First-principles data

Compound	Space group	Functional	Elastic modulus C44 [GPa]	VRH Poisson's ratio
InB₆As₃Sb₄	R3m, no. 160	MACE-MPA-0 (machine-learned potential)	6.64	0.359